crystal & symmetry & system & theory & remark & cleavage energy [J/m²] \\
\hline
ReW$_2$S$_6$ & Cm, #8 & atomically thin sheet, 2 layers & PBE+D3(BJ) & - & 0.62 \\
3R-TaS2 & R3m & sheet, 3 layers & PBE+D3(BJ) & - & 0.57 \\
beta-gallium monotelluride & - & two-dimensional structure, layer count 2 & PBE+D3(BJ) & - & 0.31 \\
α-tin(II) oxide & - & two-dimensional structure, 1L & PBE+D3(BJ) & - & 0.56 \\
Sb2Te3 & R-3m & sheet, 1 layer & PBE+D3(BJ) & - & 0.47 \\
BiS$_{3}$Sb$_{3}$Te$_{3}$ & #8 & two-dimensional structure, layer count 2 & r²SCAN+D3(BJ) & - & 0.31 \\
β-gallium monosulfide & #194 & two-dimensional structure, layer count 2 & PET-OMat-S+D3(BJ) (machine-learned potential) & - & 0.30 \\
Bi$_{2}$GeTe$_{4}$ & #160 & two-dimensional structure, 1L & rev-vdW-DF2 & doubtful & 0.38 \\